Calculated properties

According to TM, Cu2CdSiTe4 [Ama2] (remark: doubtful) has an effective mass of electrons of 0.12 mₑ.
At the SCAN+rVV10 level, FMgPSr [P4/nmm] shows an effective mass of electrons of 0.45 mₑ.
At the r²SCAN+rVV10 level, Cl6InTl [R-3] shows an effective mass of electrons of 0.46 mₑ.
At the HLE16 level, LuNbO6Sr2 [C2/m] (remark: doubtful) shows an effective mass of electrons of 1.28 mₑ.
At the PBEsol level, BiLuO3 [R3c] shows an effective mass of electrons of 0.89 mₑ.
According to r2SCAN, BCsF2H2 [P1] has an effective mass of electrons of 0.98 mₑ.
According to SCAN+rVV10, CaCr2O8Sr [I-4m2] has an effective mass of electrons of 1.41 mₑ.
According to rVV10, C4H9NO4S [Pc] has an effective mass of electrons of 2.50 mₑ.
At the PBEsol level, GaO4V [P2/c] shows an effective mass of electrons of 1.50 mₑ.
At the LDA level, As2TeZn [R3m] (biaxial ε∥ = +1%, (0001) plane) (remark: doubtful) shows an effective mass of electrons of 0.20 mₑ.
At the optB86b-vdW level, Ne [Fm-3m] shows an effective mass of electrons of 0.77 mₑ. Experiment gives Ne (solid, Fm-3m) an electron mass of 0.5 m_e (from Wannier series of CH3I impurity, impurity exciton spectra).
At the rSCAN level, C6H8Br2N2Ni [P2/c] shows an effective mass of electrons of 2.06 mₑ.
According to r2SCAN, NaSrHfNbO6 [F-43m] (+2% biaxial strain in the (001) plane) has an effective mass of electrons of 0.55 mₑ.
At the rVV10 level, Ag2LaSSbTe3 [Pm] (in the Na2LaSbTe3S lattice) (remark: doubtful: the gap is so narrow that the bands may be inverted) shows an effective mass of electrons of 0.28 mₑ.
According to r2SCAN, LiSe2V [R3m] (biaxial ε∥ = +1.5%, (0001) plane) has an effective mass of electrons of 0.98 mₑ.
At the PBEsol level, LaO6Sr2Ta [C2/m] (-3% biaxial strain parallel to (001), zero out-of-plane strain) shows an effective mass of electrons of 0.73 mₑ.